Calculated properties

Formula	Space group	Functional	Result
monoclinic Hg2Ni3TeO8	P2/c	r2SCAN+U	Λ50 (r2SCAN+U phonon BTE, 300 K) 93.7 nm; relative weight of four-phonon processes in the scattering of heat-conducting phonons at 300 K (r2SCAN+U Boltzmann transport) 5.0 %
orthorhombic manganese palladium platinum oxide (MnPdPt2O6)	Cccm	r2SCAN+U	Λ50 (r2SCAN+U phonon BTE, 300 K) 87.4 nm; relative weight of four-phonon processes in the scattering of heat-conducting phonons at 300 K (r2SCAN+U Boltzmann transport) 3.2 %
Zn2VO4	Imma	r2SCAN+U	Λ50 (r2SCAN+U phonon BTE, 300 K) 52.4 nm; relative weight of four-phonon processes in the scattering of heat-conducting phonons at 300 K (r2SCAN+U Boltzmann transport) 8.0 %
tetragonal NiRhTeO6	P4_2nm	r2SCAN+U	Λ50 (r2SCAN+U phonon BTE, 300 K) 89.9 nm; relative weight of four-phonon processes in the scattering of heat-conducting phonons at 300 K (r2SCAN+U Boltzmann transport) 3.0 %; enhancement of lattice thermal conductivity by isotopic purification at 300 K (r2SCAN+U) 2.7 %
MgNiO2	Imma	r2SCAN+U	Λ50 (r2SCAN+U phonon BTE, 300 K) 493.3 nm; relative weight of four-phonon processes in the scattering of heat-conducting phonons at 300 K (r2SCAN+U Boltzmann transport) 4.6 %
Ac2Cu2O5	Ima2	r2SCAN+U	Λ50 (r2SCAN+U phonon BTE, 300 K) 14.7 nm; relative weight of four-phonon processes in the scattering of heat-conducting phonons at 300 K (r2SCAN+U Boltzmann transport) 11.4 %
Mo2O3	R-3c	r2SCAN+U	Λ50 (r2SCAN+U phonon BTE, 300 K) 101.7 nm; relative weight of four-phonon processes in the scattering of heat-conducting phonons at 300 K (r2SCAN+U Boltzmann transport) 2.0 %
Cu2O3	R-3c	r2SCAN+U	Λ50 (r2SCAN+U phonon BTE, 300 K) 95.6 nm; relative weight of four-phonon processes in the scattering of heat-conducting phonons at 300 K (r2SCAN+U Boltzmann transport) 2.6 %; enhancement of lattice thermal conductivity by isotopic purification at 300 K (r2SCAN+U) 1.7 %
orthorhombic RaNiO(O2)	Cmc2_1	r2SCAN+U	Λ50 (r2SCAN+U phonon BTE, 300 K) 8.5 nm; relative weight of four-phonon processes in the scattering of heat-conducting phonons at 300 K (r2SCAN+U Boltzmann transport) 25.0 %
orthorhombic strontium copper oxide (SrCu2O3)	Cmmm	r2SCAN+U	Λ50 (r2SCAN+U phonon BTE, 300 K) 18.8 nm; relative weight of four-phonon processes in the scattering of heat-conducting phonons at 300 K (r2SCAN+U Boltzmann transport) 6.5 %; enhancement of lattice thermal conductivity by isotopic purification at 300 K (r2SCAN+U) 0.7 %
monoclinic lithium iron fluoride (LiFe2F7)	P2_1/c	r2SCAN+U	Λ50 (r2SCAN+U phonon BTE, 300 K) 13.2 nm; relative weight of four-phonon processes in the scattering of heat-conducting phonons at 300 K (r2SCAN+U Boltzmann transport) 11.8 %
rhombohedral Cs5Tl3Ni8Cr12O48	R3	r2SCAN+U	Λ50 (r2SCAN+U phonon BTE, 300 K) 26.1 nm; relative weight of four-phonon processes in the scattering of heat-conducting phonons at 300 K (r2SCAN+U Boltzmann transport) 25.9 %